DFT results

(0001) Ba2PdSi surface in R3m, No. 160
functional: the study of adsorption in BEEF-vdW (on RPBE's structures)
BEEF-vdW ensemble standard deviation of the CH3 adsorption energy: 0.23 eV

(0001) LiPdSn2 surface in R3m, No. 160
functional: the study of adsorption in BEEF-vdW (on RPBE's structures)
BEEF-vdW ensemble standard deviation of the CH3 adsorption energy: 0.18 eV

(10-12) Ni2HfSb surface in P63/mmc, No. 194
functional: the study of adsorption in BEEF-vdW (on RPBE's structures)
BEEF-vdW ensemble standard deviation of the CH3 adsorption energy: 0.14 eV